Computed values

| Crystal | Space group | Functional | Remark | Result |
|---|---|---|---|---|
| monoclinic Ag₃AsO₄ (silver(I) arsenate) | C2/c, no. 15 | HSE06+SOC | - | σ/τ in the direction of maximum conductivity at zero doping and T = 600 K 4.3e-05 ×10¹⁸ per Ω m s; σ/τ (no doping, second principal direction, T = 600 K) 2.7e-05 ×10¹⁸ per Ω m s; undoped conductivity-to-relaxation-time ratio in the third most conductive principal direction at 600 K 1.8e-05 ×10¹⁸ per Ω m s |
| TlHoSe2 | R-3m | HSE06 hybrid DFT | - | intrinsic conductivity per unit relaxation time (σ/τ) at T = 900 K 0.00030 ×10¹⁸ per Ω m s |
| hexagonal ZrSe₂ (zirconium diselenide) | P6₃mc, no. 186 | r2SCAN+SOC | The undoped crystal's own electrons and holes change the coefficient by 10 μV/K or more up to 10¹⁸ per cm³ at 600 K and up to 10¹⁹ at 900 K, and the second set's often at heavier doping and lower temperature too. Those values hang on the gap, and on giving electrons and holes the same relaxation time. r2SCAN usually makes a gap too narrow. HSE06 gives these bands a gap of 0.92 eV | relaxation-time-normalized electrical conductivity of the undoped crystal parallel to the a axis at 300 K 5.6e-05 ×10¹⁸ per Ω m s; undoped conductivity σ along lattice vector c divided by scattering time τ at 300 K 1.6e-05 ×10¹⁸ per Ω m s |
| orthorhombic Rb₂P₃ | Fmmm, no. 69 | HSE06+SOC | - | intrinsic conductivity per unit relaxation time (σ/τ) at T = 600 K 8.6e-06 ×10¹⁸ per Ω m s; intrinsic conductivity per unit relaxation time (σ/τ) at T = 900 K 0.0013 ×10¹⁸ per Ω m s |
| Sr3P14 | P21/c | r2SCAN+SOC | - | intrinsic conductivity per unit relaxation time (σ/τ) at T = 900 K 4.2e-05 ×10¹⁸ per Ω m s |
| o-zirconium(IV) nitride | - | HSE06+SOC | - | intrinsic conductivity per unit relaxation time (σ/τ) at T = 900 K 4e-05 ×10¹⁸ per Ω m s |
| orthorhombic Al₄GaSb₅ | Imm2, no. 44 | HSE06+SOC | - | relaxation-time-normalized electrical conductivity of the undoped crystal parallel to the a axis at 600 K 1.4e-05 ×10¹⁸ per Ω m s; intrinsic electrical conductivity in the b direction divided by the relaxation time at 600 K 9.1e-06 ×10¹⁸ per Ω m s; undoped conductivity σ along lattice vector c divided by scattering time τ at 600 K 1.1e-05 ×10¹⁸ per Ω m s |
| Sr6GaN5 | P63/mcm | HSE06+SOC | - | relaxation-time-normalized electrical conductivity of the undoped crystal parallel to the a axis at 600 K 8.4e-05 ×10¹⁸ per Ω m s; undoped conductivity σ along lattice vector c divided by scattering time τ at 600 K 9.8e-05 ×10¹⁸ per Ω m s |
| monoclinic Bi₃Ba₄SbO₁₂ | C2/m, no. 12 | HSE06+SOC | - | σ/τ in the direction of maximum conductivity at zero doping and T = 600 K 2.5e-05 ×10¹⁸ per Ω m s; σ/τ (no doping, second principal direction, T = 600 K) 2.3e-05 ×10¹⁸ per Ω m s; undoped conductivity-to-relaxation-time ratio in the third most conductive principal direction at 600 K 1.7e-05 ×10¹⁸ per Ω m s |
| Zn4In2O7 | P63/mmc | r2SCAN+SOC | The undoped crystal's own electrons and holes change the coefficient by 10 μV/K or more up to 10¹⁸ per cm³ at 900 K, and the second set's often at heavier doping and lower temperature too. Those values hang on the gap, and on giving electrons and holes the same relaxation time. r2SCAN usually makes a gap too narrow | relaxation-time-normalized electrical conductivity of the undoped crystal parallel to the a axis at 600 K 0.00019 ×10¹⁸ per Ω m s; relaxation-time-normalized electrical conductivity of the undoped crystal parallel to the a axis at 900 K 0.013 ×10¹⁸ per Ω m s |
| monoclinic InTe₂Se | P2₁/m, no. 11 | r2SCAN+SOC | The undoped crystal's own electrons and holes change the coefficient by 10 μV/K or more up to 10²¹ per cm³ at 300 K, up to 10²¹ at 600 K and up to 10²¹ at 900 K, and the second set's often at heavier doping and lower temperature too. Those values, of which some even have their sign reversed, hang on the overlap, and on giving electrons and holes the same relaxation time. r2SCAN can close a real gap | undoped conductivity-to-relaxation-time ratio in the third most conductive principal direction at 300 K 1.6 ×10¹⁸ per Ω m s; undoped conductivity-to-relaxation-time ratio in the third most conductive principal direction at 600 K 1.6 ×10¹⁸ per Ω m s; undoped conductivity-to-relaxation-time ratio in the third most conductive principal direction at 900 K 1.9 ×10¹⁸ per Ω m s |
| orthorhombic ZrInCuS₃ | Cmcm, no. 63 | r2SCAN+SOC | The undoped crystal's own electrons and holes change the coefficient by 10 μV/K or more up to 10¹⁸ per cm³ at 600 K and up to 10¹⁹ at 900 K, and the second set's often at heavier doping and lower temperature too. Those values hang on the gap, and on giving electrons and holes the same relaxation time. r2SCAN usually makes a gap too narrow. HSE06 gives these bands a gap of 1.14 eV | relaxation-time-normalized electrical conductivity of the undoped crystal parallel to the a axis at 300 K 4.2e-06 ×10¹⁸ per Ω m s; intrinsic electrical conductivity in the b direction divided by the relaxation time at 300 K 3e-06 ×10¹⁸ per Ω m s; undoped conductivity σ along lattice vector c divided by scattering time τ at 300 K 3.3e-06 ×10¹⁸ per Ω m s |